First-principles data

compound	space group	case	functional	remark	formation energy [eV]
GeSiC3	Cm	neutral missing carbon atom (v_C) (site 3 of 6), 30-atom cell, from the pure elements	r2SCAN	-	-1.73
Na2NiCrF7	Imma	neutral missing fluorine atom (v_F) (next to 1 Cr), 44-atom cell, from the pure elements	PBEsol	not the ground state	5.08
Mg2Zn4SSe5	P3m1	neutral missing magnesium atom (v_Mg) (site 1 of 2), 48-atom cell, from the pure elements	LDA	doubtful: it includes the strain energy of another functional's geometry	4.67
V14WMo	Cmmm	neutral antisite tungsten on the vanadium sublattice (W_V) (site 2 of 6), 32-atom cell, from the pure elements	r2SCAN	-	-0.09
Hf3InN	Cmcm	neutral missing hafnium atom (v_Hf) (14-fold site), 30-atom cell, from the pure elements	r2SCAN	-	2.52
KMnCO3F	P-6c2	neutral missing potassium atom (v_K), 42-atom cell, from the pure elements	r2SCAN	not the ground state	3.41
W2TiMoTe8	P-6m2	neutral antisite titanium on the tungsten sublattice (Ti_W), 36-atom cell, from the pure elements	r²SCAN+rVV10	-	-1.37
Ca6InO8	Fm-3m	neutral hydrogen interstitial defect (H_i), 30-atom cell, from the pure elements	PBEsol	-	-2.46